{"compound": "Pb2ZnO3", "space_group": "Immm", "method": "PBEsol", "lowest optical phonon frequency at Γ (imaginary shown as negative) [1/cm]": -129.8}
{"compound": "Zr2InAl", "space_group": "P4/mmm, #123", "system": "+1% biaxial strain in the (100) plane, other dimensions held", "method": "HISS", "lowest optical phonon frequency at Γ (imaginary shown as negative) [1/cm]": 100.3}
{"compound": "Bi2O2Te", "space_group": "I4/mmm", "system": "+0.8% biaxial strain in the (001) plane", "method": "PBEsol", "lowest optical phonon frequency at Γ (imaginary shown as negative) [1/cm]": 45.93}
{"compound": "Cd4S3Se", "space_group": "Pmm2", "method": "PET-MAD-S 1.6 (machine-learned potential)", "lowest optical phonon frequency at Γ (imaginary shown as negative) [1/cm]": 38.42, "average lattice thermal conductivity at room temperature [W/m-K]": 7.802, "lattice thermal conductivity (κ_xx + κ_yy + κ_zz)/3 at room temperature with one isotope per element [W/m-K]": 8.003}
{"compound": "Rb2AuH5", "space_group": "I4mm, #107", "system": "+2.4% biaxial strain in the (001) plane", "method": "PET-MAD-S 1.6+D3(BJ) (machine-learned potential)", "lowest optical phonon frequency at Γ (imaginary shown as negative) [1/cm]": 72.85}
{"compound": "MgRuPdIn", "space_group": "F-43m", "system": "-2.4% biaxial strain in the (111) plane", "method": "r2SCAN", "lowest optical phonon frequency at Γ (imaginary shown as negative) [1/cm]": 159.0}
{"compound": "RhPdZnGe", "space_group": "P4mm, #99", "method": "PBEsol", "lowest optical phonon frequency at Γ (imaginary shown as negative) [1/cm]": 90.38}
{"compound": "Li2SiSSe2", "space_group": "Cmc21", "method": "PET-OMAD-S (machine-learned potential)", "lowest optical phonon frequency at Γ (imaginary shown as negative) [1/cm]": 30.72}
{"compound": "Ga2Al5P4Sb3", "space_group": "R3m, #160", "system": "+4.5% biaxial strain in the (11-20) plane", "method": "r2SCAN", "lowest optical phonon frequency at Γ (imaginary shown as negative) [1/cm]": 36.64}
{"compound": "rock salt CaO", "system": "+0.8% biaxial strain in the (111) plane", "lab value": "unstrained CaO (Fm-3m): electronic permittivity 3.28 (square of refractive index); unstrained CaO (lime, Fm-3m): refractive index 1.838 (at 589 nm)", "method": "r2SCAN", "lowest optical phonon frequency at Γ (imaginary shown as negative) [1/cm]": 274.8, "mean high-frequency relative permittivity": 3.518, "orientationally averaged refractive index in the long-wavelength limit": 1.876, "refractive index difference n_e − n_o": -0.006}
{"compound": "Pb4CdSe2Te3", "space_group": "R3m", "method": "GFN1-xTB (tight binding)", "lowest optical phonon frequency at Γ (imaginary shown as negative) [1/cm]": 41.74}
{"compound": "Ti3CO8", "space_group": "P1, #1", "method": "PBEsol", "lowest optical phonon frequency at Γ (imaginary shown as negative) [1/cm]": 30.07, "mean high-frequency relative permittivity": 3.032, "orientationally averaged refractive index in the long-wavelength limit": 1.741}
{"compound": "K3VO4", "space_group": "I-42m, #121", "system": "+2% biaxial strain in the (001) plane, other dimensions held", "method": "PBEsol", "lowest optical phonon frequency at Γ (imaginary shown as negative) [1/cm]": 76.82, "mean high-frequency relative permittivity": 2.573, "orientationally averaged refractive index in the long-wavelength limit": 1.604, "refractive index difference n_e − n_o": -0.002}
{"compound": "K2GeBr4", "space_group": "C2/m", "system": "-1% biaxial strain in the (001) plane", "method": "r2SCAN", "lowest optical phonon frequency at Γ (imaginary shown as negative) [1/cm]": -64.95, "mean high-frequency relative permittivity": 3.768, "orientationally averaged refractive index in the long-wavelength limit": 1.941}
{"compound": "CdInPSe", "space_group": "R3m, #160", "method": "GAM", "lowest optical phonon frequency at Γ (imaginary shown as negative) [1/cm]": 46.83}
{"compound": "KAg3ZrSe4", "space_group": "P-43m, #215", "system": "+1.6% uniaxial strain along [110]", "method": "HSE06", "lowest optical phonon frequency at Γ (imaginary shown as negative) [1/cm]": 39.10}